First-principles data

DFT (r2SCAN) predicts that Sn on Si's site in Si2N2O (Cmc21) (in its lowest form at each charge) (remark: a doubtful state; not checked against measurements) has a relaxation volume in charge state -2 with the Fermi level at the valence band maximum of 19.8 Å³, a relaxation volume (charge state -2, electron reservoir at the CBM) of -1.5 Å³, a strain derivative of the defect formation energy, dE_f/dε, for biaxial tension in the (001) plane, q = -2, E_F at the VBM of -269 meV/% and a formation energy change per unit tensile strain under [100] uniaxial stress, q = -2, E_F at the valence band maximum of -128 meV/%. CCSD(T)//ωB97X-D3(BJ) gives the gas-phase ion-pair formation e⁻ + BCl(OEt) → BCl⁻ + OEt⁺ (rearranged) + e⁻ (remark: not checked against measurements) a thermodynamic threshold (T = 0 K) of 10.48 eV.